crystal & symmetry & theory & result & experimental value \\
\hline
otavite (CdCO3) & R-3c & r2SCAN+rVV10 & ρ_calc 5.05 g/cm^3; decomposition energy ΔE_d (compound minus competing phases) -192 meV/atom; E_coh per atom 5.06 eV per atom & density 4.96 g/cm³ \\
CuGeF6 & P-1, no. 2 & HSE06 & calculated energy gap 4.76 eV & - \\
Mo5As4 & I4/m, no. 87 & Meep, on r2SCAN & wire grid polarizer contrast ratio at 365 nm 39.1 dB; wire-grid polarizer transmittance at 365 nm 64 % & - \\
KPrTe2 & R-3m, no. 166 & HSE06 & lattice thermal conductivity along the a axis at 300 K from the Boltzmann transport equation with HSE06 2.71 W m-1 K-1; b-axis lattice thermal conductivity at 300 K (HSE06, phonon BTE) 2.71 W m-1 K-1; c-axis lattice thermal conductivity at 300 K from the Boltzmann transport equation with HSE06 1.23 W m-1 K-1; Λ_50 at 300 K (phonon BTE, HSE06) 16.7 nm; average lattice thermal conductivity without isotope scattering at 300 K from the Boltzmann transport equation using HSE06 2.25 W m-1 K-1; fraction of the scattering of heat-carrying phonons arising from four-phonon (4ph) processes in an HSE06 Boltzmann transport calculation at 300 K 14.8 % & - \\
orthorhombic SZO & Pnma, no. 62 & r2SCAN & formation energy per atom -3.59 eV per atom & formation enthalpy -1778.2 kJ/mol, or -3.686 eV/atom (298 K) \\
La3AuO & Pnma, no. 62 & r2SCAN & magnetization M 0.00 μB/atom & - \\
La3BiSe6 & Cmc21, no. 36 & DD-r2SCANH with spin-orbit coupling & E_g^dir − E_g (DD-r2SCANH) 0.03 eV & - \\
chalcopyrite MgSnAs2 & I-42d, no. 122 & r2SCAN+rVV10 with independent particles and HSE06's gap & spread in the absorption edge across light polarizations 0.09 eV; ion-clamped dielectric constant within the independent-particle approximation (IPA) 9.56; photovoltaic efficiency limit for an absorber thickness of 500 nm 29.8 %; α(589 nm) 6.55 per μm & - \\